DFT results

Formula  Space group  Method  Remark  Result
CuAlSnF7  P212121  r2SCAN+rVV10  -  largest atomic moment 0.77 μB; magnetisation 0.00 T; lead of parallel spins over the best other order -22 meV per magnetic atom
Cu9CoO5  P2/c  r2SCAN+rVV10  the magnetic order is undecided  largest atomic moment 1.77 μB; magnetisation 0.00 T; lead of parallel spins over the best other order -1 meV per magnetic atom
Sr5As3  C2/m  r2SCAN  the magnetic order is undecided  largest atomic moment 0.05 μB; magnetisation 0.04 T; size of the spin polarisation at Fermi level 40 %
Ca2Mg2Cd2NiO7  R-3m  r2SCAN  -  largest atomic moment 1.64 μB; magnetisation 0.00 T; lead of parallel spins over the best other order -4 meV per magnetic atom